DFT results

| compound | space group | case | method | remark | result | experiment |
|---|---|---|---|---|---|---|
| V | Im-3m | - | DFT-PBE | - | DOS within ~0.2 eV of E_F 1.778 states/eV per atom; mean Fermi velocity ⟨v_F⟩ 3.917 10⁵ m/s; polarization-averaged intraband plasma energy 8.072 eV; bulk resistivity × MFP, directional mean 3.506 10⁻¹⁶ Ω m² | plasma energy = 5.2 eV |
| WMoC | P3m1, No. 156 | uniaxially strained by -4.5% along [11̄00], zero transverse strain | WC | - | DOS within ~0.2 eV of E_F 0.473 states/eV per atom; mean Fermi velocity ⟨v_F⟩ 6.657 10⁵ m/s; E_strained − E_unstrained 45.88 meV atom⁻¹; uniaxial stress (+ tensile, − compressive) -26.50 GPa | - |
| hcp Au | P63/mmc | - | LAK | doubtful | DOS within ~0.2 eV of E_F 0.279 states/eV per atom; total energy with respect to the face-centered cubic phase 4.79 meV atom⁻¹ | - |
| PbSi₂CGe₂ | P3m1, No. 156 | using the HfSi₂CGe₂ cell parameters | DFT-PBEsol | - | DOS within ~0.2 eV of E_F 0.267 states/eV per atom | - |
| AuCuSn₂ | Pnnm, No. 58 | - | PBE+D3(BJ) | - | DOS within ~0.2 eV of E_F 0.330 states/eV per atom | - |
| GeMo₃C₃Sn | P3m1, No. 156 | - | rVV10 | - | DOS within ~0.2 eV of E_F 0.454 states/eV per atom | - |
| TaNbGe | P3m1, No. 156 | - | SCAN | - | DOS within ~0.2 eV of E_F 0.462 states/eV per atom; mean Fermi velocity ⟨v_F⟩ 5.266 10⁵ m/s | - |
| NbTi₃Si₂Ge₂ | Pmmm, No. 47 | P = 2.5 GPa | DFT-PBE | - | DOS within ~0.2 eV of E_F 0.597 states/eV per atom | - |
| θ-Ni2Si | P63/mmc | at 15 GPa | DFT (LDA) | - | DOS within ~0.2 eV of E_F 0.514 states/eV per atom | - |
| HfTiIr₂Si₄ | Pm, No. 6 | under uniaxial strain of -3% in the [010] direction | DFT-PBEsol | - | DOS within ~0.2 eV of E_F 0.551 states/eV per atom; E_strained − E_unstrained 5.952 meV atom⁻¹; uniaxial stress (+ tensile, − compressive) -4.044 GPa | - |
| IrPtNiAl3 | P4mm | - | DFT-PBE | - | DOS within ~0.2 eV of E_F 0.324 states/eV per atom | - |
| PdNi₃In₂ | P6̄m2, No. 187 | - | DFT-PBEsol | - | DOS within ~0.2 eV of E_F 0.861 states/eV per atom | - |
| In2SbF | P-6m2 | at 4 GPa | r²SCAN+rVV10 | doubtful | DOS within ~0.2 eV of E_F 0.457 states/eV per atom | - |
| PdAu2Sn | P3m1 | at 8 GPa | DFT-PBE | - | DOS within ~0.2 eV of E_F 0.336 states/eV per atom | - |
| ZrMoS4 | P-6m2 | -0.8% biaxial strain in the (0001) plane | PBE+D3(BJ) | doubtful | DOS within ~0.2 eV of E_F 0.162 states/eV per atom | - |
| VPtTe4 | P2/m | -0.8% uniaxial strain along [100] | PBE+D3(BJ) | - | DOS within ~0.2 eV of E_F 0.594 states/eV per atom; spin polarisation of the electronic states near the Fermi level 46.63 %; largest single-site spin moment (m_max) 1.546 μB; E_strained − E_unstrained 0.291 meV atom⁻¹; uniaxial stress (+ tensile, − compressive) -0.336 GPa | - |
| PtReSe₄ | P3m1, No. 156 | - | DFT-PBEsol | - | DOS within ~0.2 eV of E_F 0.533 states/eV per atom; spin polarisation of the electronic states near the Fermi level 77.29 %; largest single-site spin moment (m_max) 0.852 μB | - |
| MgZr₂TiBi₂ | Immm, No. 71 | biaxially strained by +2% in the (001) plane | DFT-r2SCAN | - | DOS within ~0.2 eV of E_F 0.568 states/eV per atom | - |
| CaTi2ZrO6 | Fm-3m | - | DFT-PBE | - | DOS within ~0.2 eV of E_F 0.540 states/eV per atom | - |
| ScPt₃B | Pm3̄m, No. 221 | - | DFT-PBE | doubtful: the average over energy may be far from the value at the Fermi level itself, and can even change the other way | DOS within ~0.2 eV of E_F 0.666 states/eV per atom | - |
| PbWS₂Se₂ | P2/m, No. 10 | under uniaxial strain of +1.6% in the [001] direction | rev-vdW-DF2 | doubtful | DOS within ~0.2 eV of E_F 0.355 states/eV per atom | - |
| ZrHfSi₂ | Pmmm, No. 47 | using the ZrTiSi₂ cell parameters | DFT-PBE | doubtful | DOS within ~0.2 eV of E_F 0.384 states/eV per atom | - |
| B2 NiAl | - | under uniaxial strain of -2% in the [111] direction | DFT-PBE | - | DOS within ~0.2 eV of E_F 0.418 states/eV per atom; mean Fermi velocity ⟨v_F⟩ 7.293 10⁵ m/s; E_strained − E_unstrained 4.654 meV atom⁻¹; uniaxial stress (+ tensile, − compressive) -6.113 GPa | - |
| AuNiO2 | P-4m2 | +3.6% uniaxial strain along [110], other dimensions held | WC | - | DOS within ~0.2 eV of E_F 0.710 states/eV per atom | - |